First-principles data

Task: estimate the DFT (r2SCAN) result for Pd4Au3Pb (I4/mmm).
Answer: K$_0$ 150 GPa

Task: estimate the r2SCAN+rVV10 result for Li$_8$NbO$_6$ (#2).
Answer: mean atomic volume 8.6 Å^3/atom

Q: What does r2SCAN+rVV10 give for BaPb$_2$Br$_6$ (#162)?
A: The crystal density is 4.90 g/cm³, the signed distance to the hull of all other phases (positive above) is 76 meV/atom and the cohesive energy E$_c$ is 3.40 eV/atom.

Task: estimate the DFT (r2SCAN) result for AgIrS$_2$ (#11).
Answer: E$_f$ -0.40 eV/atom

Q: What does DFT (r2SCAN) give for a neutral Au vacancy in L21 LuAu$_2$In (Au-rich growth conditions)?
A: The formation energy is 0.85 eV.

Q: What does DFT (r2SCAN) give for IrSbSe$_4$ (#12)?
A: The net spin moment is 0.00 μB/atom.

Q: What does DFT (r2SCAN) give for ZrMn$_2$ (#194)?
A: The crystal density is 6.70 g/cm³, the signed distance to the hull of all other phases (positive above) is -65 meV/atom, the cohesive energy E$_c$ is 4.22 eV/atom and the electronic density of states at the Fermi level N(E$_F$) is 0.49 per eV per atom.

Q: What does r2SCAN+U give for GeV2O6 (P-1)?
A: The E$_f$ is -2.22 eV/atom.